Computed values

Compound  Space group  System  Method  Remark  Result  observed
cubic beryllium telluride (BeTe)  F-43m  -  PBEsol+D3(BJ)  -  calculated bandgap energy 2.95 eV  band gap 2.8 eV (indirect)
Sc2ZrN3  Immm  -  rev-vdW-DF2  -  volume per atom 11.5 Å^3/atom  -
Sr7MgSi4  P-43m  -  PET-OMat-S (machine-learned potential)  doubtful: the cell and its end members may not have kept one structure  ΔH<sub>mix</sub> relative to Mg<sub>2</sub>Si (Fm-3m) and Sr<sub>2</sub>Si (Fm-3m) 41.90 meV atom⁻¹  -
MgRhZn  Amm2  +3% biaxial strain in the (100) plane, other dimensions held  rev-vdW-DF2  -  average DOS within approximately ±0.2 eV of the Fermi level 0.270 states/eV per atom  -